formula	space group	system	functional	remark	result
amorphous In-Ga-Zn-O (In:Ga:Zn = 1:3:2)	-	O atom (bonded to 2 In and 1 Ga; to 3 In and 1 Ga without the defect; 2.74 Å from the defect) at interstitial H (charge -1; as H on metal; nearest metals Zn at 1.9 Å, In at 1.9 Å, Ga at 2.6 Å, In at 2.8 Å and Zn at 2.8 Å)	r2SCAN	such values missed their lab check; a learned potential made the glass; usually not the lowest form at this charge; includes a lasting rearrangement of the glass	¹⁷O quadrupole coupling C_Q (eQV_zz/h) 4.02 MHz; η (EFG) 0.36
two-atom system of uncharged Tc and Cd in free space	-	lowest electronic state found, relative to the separate atoms	scalar-relativistic ωB97M-V	not checked against measurements	interaction energy at a separation of 0.8 Å 577.6 eV; interaction energy at a separation of 0.9 Å 348.7 eV; interaction energy at a separation of 1 Å 219.1 eV; interaction energy at a separation of 1.1 Å 142.1 eV; interaction energy at a separation of 1.2 Å 94.27 eV; interaction energy at a separation of 1.3 Å 63.29 eV
amorphous Al2O3 on single-layer MoS2	-	O atom (bonded to 1 H at 0.96 Å and 2 Al at 1.82 to 1.88 Å; 0.5 Å from the defect's centre; 1.9 Å into the amorphous Al2O3 from the interface) at an O dangling bond (backed by two Al) with added H (charge 0; 1.7 Å into the amorphous Al2O3 from the interface) in a stack	r2SCAN ΔSCF on HSE06+D3(BJ) geometries	atoms' shifts narrowly missed their lab check; one small model of the interface; includes a wider rearrangement of the stack	O 1s core-level shift relative to the same atom in the defect-free structure -0.11 eV
an extra Na atom in hydrogenated amorphous carbon (a-C:H) with 36% H	-	charge 0, mean over cells	DD-PBE0 on r2SCAN geometries	not checked against measurements; the glass is a bond-switching model; charge or spin leaves the guest in some cells	barrier for 10 Å migration out of its deepest site 1.18 eV
corundum (Al2O3)	-	H–H defect pair (H(i)–H(i)), in its lowest form at each charge	DD-r2SCAN	not checked against measurements	lowest principal elastic dipole moment at charge +2 and EF = Ev (positive sign: defect expands the lattice) 3.9 eV; intermediate principal double-force moment of the defect (elastic dipole, positive = expansive), charge +2, Fermi level at the top of the valence band 6.3 eV; largest principal value of the elastic dipole tensor in charge state +2 with the Fermi level at the VBM (positive for lattice expansion) 28.9 eV
gas-phase dissociative electron attachment e⁻ + ZnMe(iBu) → Zn(iBu) + CH3⁻	-	-	PBE0-D3(BJ)//ωB97X-D3(BJ)	not checked against measurements	reaction threshold energy from thermochemistry at 0 K 3.06 eV
dissociation of aqueous [VO(OH)3] into H⁺ and [VO2(OH)2]⁻	-	-	ωB97M-V/SMD//B3LYP-D4 with 12 explicit outer waters plus a DLPNO-CCSD(T) correction found without them	the same calculation in ωB97M-V/SMD missed its lab check; the method's mean absolute error on like measurements is 1.9 log units; a large T1 diagnostic	pK_a at 25 °C -0.9
amorphous In-Ga-Zn-O (In:Ga:Zn = 1:1:4)	-	Zn atom (bonded to 4 O; 1.82 Å from the defect) at an O vacancy (charge +2; the missing O was bonded to 1 Ga and 3 Zn; nearest metals Zn at 1.8 Å, Zn at 2.3 Å, Zn at 2.3 Å, Ga at 2.3 Å and Ga at 3.2 Å)	LAK on r2SCAN geometries	such values missed their lab check; a learned potential made the glass; includes a lasting rearrangement of the glass	nuclear quadrupole coupling constant C_Q of ⁶⁷Zn -15.3 MHz
ZB AlN containing 16.7% erbium (cation basis)	-	stress-free, one quasi-random Al40Er8N48 cell	r2SCAN+rVV10	not checked against measurements	lattice parameter a 4.501 Å
amorphous In-Ga-Zn oxide (In:Ga:Zn = 1:3:6)	-	O atom (of a hydroxyl; neighbours Zn at 1.94 Å (which has 4 O), Zn at 2.03 Å (5 O), Zn at 2.07 Å (4 O); H at 1.020 Å; 1.02 Å from the defect) at interstitial H (charge +1; as a hydroxyl; nearest metals Zn at 2.2 Å, Zn at 2.4 Å, Zn at 2.4 Å, Ga at 2.6 Å and Zn at 2.8 Å)	LAK ΔSCF on r2SCAN geometries	a learned potential made the glass; includes a lasting rearrangement of the glass; without the cell's charged background, about 0.2 eV higher per unit of positive charge	oxygen 1s core-level binding energy minus its mean value in the film without defects 1.36 eV
beta-Si3N4	-	substitutional Y impurity at the Si site (Y(Si)), net spin 2 μB at charge +1 and 1 μB at charge 0	DD-r2SCAN	it has rearranged away from the named sites	ε(+1/0) − Ev 0.85 eV; Ec − ε(+1/0) 6.10 eV
La- and Ta-codoped o-HfO2 (Pca2₁), La at 12.5% and Ta at 12.5% of the cation sublattice	-	stress-free, one quasi-random Hf24La4Ta4O64 cell, uniform polarization reversal with the polar and spacer layers swapping roles	r2SCAN+rVV10	this method missed its lab check; the polar phase is strongly distorted; real films switch at far lower fields	intrinsic coercive field from the maximum slope of the switching path, forward 5.9 MV/cm; intrinsic Ec from the steepest slope of the path (backward) 7.8 MV/cm
alpha-GaN	-	vacancy–O defect pair (V(Ga)–O(N)), charge 0, spin 1, about Cs symmetry, nucleus: Ga with 4 N at 1.92 to 1.95 Å, 1.92 Å from the atom with the most spin, mean of 2 alike, the higher in isotropic coupling's size of 2 such	PBEsol on HSE06 geometries	the ground state is unsure; the isotropic part lacks core polarization	isotropic hyperfine parameter a(⁶⁹Ga) -41.4 MHz; b(⁶⁹Ga) (axial hf term, A∥ = a + 2b) 0.81 MHz
pristine W(110)	-	reaction C4H12NSi* + H2O → C4H13NSi + OH* at a full inhibitor layer of bis(dimethylamino)dimethylsilane (bound by SiMe2(NMe2)2 → SiC4H12N* + C2H6N*; 1.3 per nm²), 1.48 nm² cell, gas at 10 Pa	transition-state theory on r2SCAN+rVV10	this method missed its lab check on layers' densities and losses; the products lie above the transition state; with estimated vibrations	log10 of the pre-exponential factor for the reaction from the adsorbed state in s⁻¹ at 250 °C 12.6; log10 of the surface reaction rate constant relative to the adsorbed state, k in s⁻¹, T = 250 °C 11.4
polar Pca2₁ phase of HfO2 with 12.5 cat.% Te	-	stress-free, one quasi-random Hf28Te4O64 cell, uniform polarization reversal with oxygen crossing the cation planes, through Pbcm	HSE06 on r2SCAN+rVV10 geometries	-	calculated band gap (at the transition state) 4.5 eV
gas-phase reaction Hf(NHiPr)(NMe2)3 → Hf(NH2)(NMe2)3 + propene	-	-	ωB97M-V//PBE0-D3(BJ)	not checked against measurements	HTS − H_reactants at 298 K, single step 287.6 kJ mol⁻¹; single-step barrier height in Gibbs free energy at 298 K and 1 bar 288 kJ mol⁻¹; single-step barrier height in Gibbs free energy at 500 K and 1 bar 289 kJ mol⁻¹; single-step barrier height in Gibbs free energy at 700 K and 1 bar 290 kJ mol⁻¹
Ru substituting for Al at the Σ5 (310)[001] symmetric tilt grain boundary in θ-CuAl2	-	one solute atom per 0.91 nm²	RPBE	not checked against measurements	ΔE_seg for the lowest-energy segregation site, bulk CuAl2 substitutional reference (negative = attractive) -0.73 eV
gas-phase reaction Cu(iPr-amd) → CuH + CH3CH(CH3)NC(CH3)NC(CH3)CH3	-	iPr-amd: N,N'-diisopropylacetamidinate	ωB97M(2)//PBE0-D3(BJ)	not checked against measurements	ΔH_rxn at 298 K 143.2 kJ mol⁻¹
a free-standing (101) film of 7 cation layers cut from polar orthorhombic (Pca21) HfO2	-	polar axis c, bare	PBEsol on r2SCAN+rVV10 geometries	not checked against measurements	parent bulk phase energy with the monoclinic (P21/c) bulk set to zero 60.0 meV per cation
dissociation of rearranged MoSCl4⁺ into MoSCl3 and Cl⁺ in the gas phase	-	-	ωB97M-V//ωB97X-D3(BJ)	not checked against measurements; unsure, as CCSD(T) disagrees	fragmentation energy at 0 K 6.06 eV
gaseous CoO(OH)	-	name: hydroxooxocobalt	binary-encounter-Bethe (BEB) theory on Hartree-Fock orbitals with an ωB97M-V threshold	not checked against measurements; its ionization threshold is unsure; Hartree-Fock's electronic state may differ from DFT's	maximum total electron ionization cross section σ_max 5.93 Å²; energy of the electron-impact ionisation cross-section maximum 108 eV
the gas-phase dissociative ionization e⁻ + SnCl3(OSiH3) → SnCl2(OSiH3) + Cl⁺ + 2 e⁻	-	-	ωB97M-V//ωB97X-D3(BJ)	not checked against measurements	reaction threshold energy from thermochemistry at 0 K 16.59 eV
one molecule of N2 on a pristine free-standing double layer of hexagonal SiO2	-	in its well within the opening	r2SCAN+rVV10	-	vertical distance from the center of mass (COM) to the sheet's midplane 0.01 Å; acute angle between the molecule's axis and the sheet's normal 0 degrees; net molecular charge (Bader) -0.04 e; shortest contact distance d_min from N in the molecule to O in the sheet 3.07 Å; shortest contact distance d_min from N in the molecule to Si in the sheet 3.22 Å; N-N bond length in the molecule 1.099 Å
Cu3Al	Pmmn	interstitial Al, in an open site, not as a dumbbell, lowest such form found, with the a axis shorter than b	r2SCAN	-	relaxation volume in a 128-site supercell 25.1 Å3
AlH(CH3)Br* → AlHBr* + CH3* on Al-terminated Al3Ti(110)	-	-	r2SCAN+rVV10//rev-vdW-DF2	this method puts whole depositions too far uphill	ΔE_rxn (species adsorbed separately) 0.50 eV
reaction Ru(EtCp)2* + H* → Ru(EtCp)* + EtCpH* on Ru(10-15)	-	EtCpH: 1-ethylcyclopentadiene	RPBE//rev-vdW-DF2	this method puts whole depositions too far uphill	ΔE_rxn (species adsorbed separately) -2.37 eV
decomposition of adsorbed CHCCHCHCHC to adsorbed CCHCHCHC and adsorbed CH on the Ir(111) surface	-	-	rev-vdW-DF2	this method missed its lab check	barrier height from the adsorbed reactant to the transition state 0.99 eV
bare Mo(110) surface	-	surface Mo atom (bonded to H and 10 Mo, and to F of the adsorbate; level with the adsorbate-free surface's top heavy atom) beside reacted HF (split into F (on Mo) and H (on Mo)), coverage 0.89 per nm²	PBEsol ΔSCF on r2SCAN+rVV10 geometries	its lab check passed, but had no case like this; other products may be lower	Mo 3d5/2 binding energy (referenced to the Fermi level, calibrated to one measured line) 227.91 eV; molybdenum 3d5/2 core-electron binding energy shift (ΔCEBE) from the same level in the substrate 0.01 eV
H-covered Ge(001)-2×1	-	reaction H* + H* → H2(g) (recombinative desorption) with one atom from each of two neighbouring top atoms that aren't dimerised (GeH-H and SnH-H), 2.56 nm² cell	transition-state theory on HSE06-D3(BJ)//r2SCAN+rVV10 with a ωB97M-V cluster correction	r2SCAN+rVV10 missed its lab check on barriers; a lower path may exist	log10[k(300 °C)/s⁻¹] -1.5; log10[k(400 °C)/s⁻¹] 0.8; log10[k(500 °C)/s⁻¹] 2.5
zinc blende Al0.75Sc0.25N with Y on 16.7% of the cation sites	-	stress-free, one quasi-random Al28Sc12Y8N48 cell	r2SCAN+rVV10	-	ECN of N 3.7; average bond length lav of N 1.981 Å
interstitial H at the Σ5 (210)[001] symmetric tilt grain boundary in L12 Al3Sc	-	2.68 solute atoms per nm²	PBEsol + Landauer transport	the same calculation in r2SCAN missed its lab check on pure metals' clean boundaries; may not be converged	increase in resistance-area product over the clean boundary 0.22 fΩ m²; specific resistance 1.70 fΩ m²; mean electron reflectance 49.6 %; Landauer conductance per unit area 0.2917 ×10¹⁵ S/m²
gallium zinc oxide (amorphous, 5 Ga per 1 Zn)	-	Ga atom (bonded to 4 O; to 5 O without the defect; 3.23 Å from the defect) at an O vacancy (charge +2; the missing O was bonded to 3 Ga and 1 Zn; nearest metals Ga at 1.9 Å, Zn at 2.4 Å, Ga at 2.4 Å, Ga at 2.5 Å and Ga at 3.2 Å)	HSE06 on r2SCAN geometries	such values missed their lab check; a learned potential made the glass	⁷¹Ga quadrupole coupling constant (C_Q) -19.7 MHz